DFT results

Formula; Space group; System; Functional; Computed band gap [eV]
PbCd2Se3; Imm2; on the lattice of PbCd2S3; PBEsol; 1.15
monoclinic Hf2 N6 Ti3 Zr1; C2/m; uniaxially strained by +1.6% along [100]; r²SCAN+SOC; 0.00
D022 VAl3; -; under +2.25% shear between [100] and [001]; PBEsol; 0.00
monoclinic Ag1 Hg2 Lu1 S2 Se2; Cm; -; HISS; 1.18
cubic Hg1 Pd7; Fm-3m; -; HISS+SOC; 0.00
rhombohedral Al1 N2 Sc1; R3m; biaxially strained by -3% in the (11-20) plane; HSE06; 4.05
rhombohedral Au2 Pd1 Zn2; R-3m; biaxially strained by -0.5% in the (0001) plane; r2SCAN; 0.00
rhombohedral Ir1 Rb1 Se2; R3m; -; HSE06; 1.96